Compound & Symmetry & System & Theory & Remark & Result \\
\hline
initially pristine ZrN (100), with 7.2 N per nm² replaced by O & - & reaction N(surface) + 1/2 O2(g) → O(surface) + 1/2 N2(g), 0.84 nm² surface cell & RPBE//r2SCAN+rVV10 & not checked against measurements & integral reaction energy at this coverage, averaged from zero coverage -1.65 eV \\
gaseous WOF4(NHMe2) & - & name: (dimethylamine)tetrafluorooxotungsten & G0W0@ωB97X-D3(BJ)//ωB97X-D3(BJ) & not checked against measurements & binding energy of occupied level 1, counted from the highest, with levels of like energy grouped 11.4 eV; binding energy of occupied level 2, counted from the highest, with levels of like energy grouped 13.0 eV; binding energy of occupied level 3, counted from the highest, with levels of like energy grouped 14.2 eV; binding energy of occupied level 4, counted from the highest, with levels of like energy grouped 14.3 eV; binding energy of occupied level 5, counted from the highest, with levels of like energy grouped 14.3 eV; binding energy of occupied level 6, counted from the highest, with levels of like energy grouped 14.7 eV \\
Y,F-codoped polar orthorhombic Hf0.5Zr0.5O2 (Pca2₁) with Y on 3.12% of cation sites and F on 1.56% of anion sites & - & stress-free cell, one SQS of composition Zr16Hf15YO63F, uniform +P to -P reversal, polar ↔ spacer layers & r2SCAN & the same calculation in r2SCAN+rVV10 missed its lab check; another path to the same state is lower; real films switch at far lower fields & forward-switching intrinsic Ec, from the steepest gradient of the energy–polarization path 13.6 MV/cm; intrinsic coercive field from the maximum slope of the switching path, backward 11.4 MV/cm \\
4H-SiC & P63mc & As on Si's site next to Mg on Si's site, 4H polytype, charge -1, on the Si site with 4 C at 1.88 to 1.89 Å & r2SCAN & such values missed their lab check & initial-state Si 2p BE shift vs. pristine bulk (one atom, 3.4 Å from defect center) -0.64 eV; initial-state C 1s BE shift vs. pristine bulk (one atom, 3.5 Å from defect center) -1.69 eV; initial-state Si 2p core-level shift (CLS) in binding energy vs. pristine bulk, mean over 3 atoms 4.1 Å from the defect centre -0.66 eV; initial-state Si 2p BE shift vs. pristine bulk (one atom, 4.6 Å from defect center) -0.67 eV \\
diamond(111), with one H on each top C atom & - & band of the antisymmetric deformation of CH3 bonded to N (mixed with the umbrella of CH3 bonded to N; 12 modes per cell) at the reacting site after the step C-H* + Hf(NMe2)4 → C-Hf(NMe2)3* + HNMe2, 0.9 nm² cell & rev-vdW-DF2 & the product may have lower forms & intensity-weighted harmonic frequency ΣI_iω_i/ΣI_i 1430 cm^-1 \\
monolayer MoS2, with one top S in 16 missing & - & reaction ZnEt2 → ZnEt* + Et* (dissociative adsorption), 1.40 nm² cell & r2SCAN+rVV10 & - & d(Zn–S) at the TS (bond formed) 2.56 angstrom; d(C–Mo) at the TS (bond formed) 2.71 angstrom; TS bond length of the Zn–C bond that is cleaved 2.25 angstrom; minimum possible magnitude of the imaginary frequency at the saddle point 211 cm^-1 \\
dimerized Si(100) slab (2×1 reconstruction, one terminal H per dimer atom) & - & band of the skeletal bend at N bonded to two C and Hf (mixed with the skeletal bend at Hf bonded to three N and Si; the 2nd highest in wavenumber of 3 such; one mode per cell) at the reacting site after the step Si-H* + Hf(NEt2)4 → Si-Hf(NEt2)3* + HNEt2, cell area 1.2 nm² & PBEsol & not checked against measurements; the product may have lower forms & infrared intensity per cell for polarization perpendicular to the surface 2.6 km/mol \\
alpha-quartz GeO2 & P3_121 & N dopant on an O site (N_{O}), overall spin moment 1 μB when the defect charge is 0, 0 μB when it is -1 & HSE06 & - & transition level ε(0/-) measured from the VBM 3.53 eV; transition level ε(0/-) measured down from the CBM 2.05 eV \\